DFT results

Calculations on KUBr₆ (No. 9) with r2SCAN+rVV10 yield a highest spin moment in any atom-centred sphere of 1.20 Bohr magnetons and an energy difference E_non-AM − E_AM between the most stable non-altermagnetic and altermagnetic orders of -0.3 meV per magnetic atom. With r2SCAN meta-GGA, we obtain for MnPd₁₄Bi (No. 123) an electronic DOS at the Fermi energy of 1.04 per eV per atom.